V8AlGe2 [C2/m] / r2SCAN / total magnetic moment per atom 0.00 μ_B/atom
Ta3Mo2Fe [P4/mmm] / r2SCAN / total magnetic moment per atom 0.00 μ_B/atom
NpRbGeO₅ [C2/c] / r2SCAN / total magnetic moment per atom 0.00 μ_B/atom
Y3Fe4B4C3 [I4/mmm] / r2SCAN / total magnetic moment per atom 0.00 μ_B/atom
FeRh5Pd2 [I4/mmm] / r2SCAN / total magnetic moment per atom 0.68 μ_B/atom
Mo-Cr-Ir compound MoCrIr₂ [Pmm2] / r2SCAN / total magnetic moment per atom 0.00 μ_B/atom
Hf-Ta-V compound Hf₃TaV₈ [P3m1] / r2SCAN / total magnetic moment per atom 0.29 μ_B/atom
palladium chromium tantalum selenide PdCr₂Ta₄Se₁₂ [C2/m] / r2SCAN+rVV10 / total magnetic moment per atom 0.33 μ_B/atom
PuO₂H [P2₁/m] / r2SCAN / total magnetic moment per atom 0.00 μ_B/atom
Ba-Rh-Cu compound Ba₃Rh₄Cu₂ [C2/m] / r2SCAN / total magnetic moment per atom 0.00 μ_B/atom
V-Zn compound VZn₅ [Cmmm] / r2SCAN / total magnetic moment per atom 0.00 μ_B/atom
Zr-Pt-Zn compound Zr₆PtZn₅ [Immm] / r2SCAN / total magnetic moment per atom 0.05 μ_B/atom
Fe3Ni4 [Immm] / r2SCAN / total magnetic moment per atom 1.64 μ_B/atom
Ni-Pt-Ga compound NiPt₄Ga [Cmmm] / r2SCAN / total magnetic moment per atom 0.23 μ_B/atom
Pd [R-3m] / r2SCAN / total magnetic moment per atom 0.42 μ_B/atom
potassium uranium vanadium selenide K₃U₃VSe₈ [R3̄m] / r2SCAN+rVV10 / total magnetic moment per atom 0.67 μ_B/atom
La-Ni-Ga compound La₃Ni₃Ga₂ [Cmcm] / r2SCAN / total magnetic moment per atom 0.04 μ_B/atom
Y-Fe-Sn compound YFe₆Sn₆ [Immm] / r2SCAN / total magnetic moment per atom 0.00 μ_B/atom
Al₂CuIr₂CrV₂ [P4̄m2] / r2SCAN / total magnetic moment per atom 0.00 μ_B/atom
La₄GeSb [P2₁/m] / r2SCAN / total magnetic moment per atom 0.00 μ_B/atom
Ba-Tl-Pb compound Ba₂TlPb [P2₁/m] / r2SCAN / total magnetic moment per atom 0.00 μ_B/atom
gadolinium yttrium manganese chloride GdYMn₂Cl₂ [P3m1] / r2SCAN+rVV10 / total magnetic moment per atom 1.17 μ_B/atom
sodium scandium vanadium fluoride NaScVF₆ [P4₂nm] / r2SCAN+U / total magnetic moment per atom 0.33 μ_B/atom
La-Co-In compound La₅Co₂In [Immm] / r2SCAN / total magnetic moment per atom 0.00 μ_B/atom